According to DFT (LDA), a sheet of In2GaAlSe6 (Cm, #8) (N = 2 layers) (remark: doubtful) has an E$_{vac}$ − E$_{CBM}$ of 4.6 eV.
According to DFT (LDA), the NaSbTe$_2$(11$\bar{2}$0) surface (R$\bar{3}$m) (slab thickness = 10.9 Å) (remark: doubtful: it includes the strain energy of another functional's geometry) has a γ$_{surf}$ of 0.5 J m-2.
According to PET-OMat-S (machine-learned potential), Pb incorporated on the Bi sublattice in Bi$_3$Ba$_4$ (I$\bar{4}$3d) (substitution level 1/12) has a substitutional energy of 1.0 eV.
According to PBE+D3(BJ), a neutral Ga antisite on the Se site (site 2 of 3) in ordered GaTe$_{0.25}$Se$_{0.75}$ (P3m1) (32 atoms per supercell) has an average outward movement of the atoms coordinating the defect site of 0.036 angstrom and a max. displacement of host atoms of 0.106 angstrom.
According to TPSS, S incorporated on the N sublattice in spinel Ge$_3$N$_4$ (substitution level 1/16) has a theoretical widest DOS gap near the Fermi level E$_F$ of 0.723 eV and a theoretical highest occupied to lowest unoccupied eigenvalue gap of 0.000 eV.
According to PBE+D3(BJ), a neutral S-on-Te antisite (site 2 of 2) in Zn4SSeTe2 (P3m1, #156) (32-atom host supercell, chemical potentials taken from the elemental phases) (remark: doubtful: it includes the strain energy of another functional's geometry) has a defect formation energy of -0.7 eV.
At the WC level, the zinc blende GaN(1 1 0) surface (F$\bar{4}$3m) (slab thickness = 11.3 Å) shows an E$_{vac}$ − E$_{CBM}$ of 4.1 eV. Experiment gives GaN (P63mc) an electron affinity of 4.1 eV.
At the DFT-PBEsol level, a neutral Pb vacancy in tetragonal PbTiO3 (P4mm) (30-atom cell, from the pure elements) shows a defect formation energy of 4.1 eV.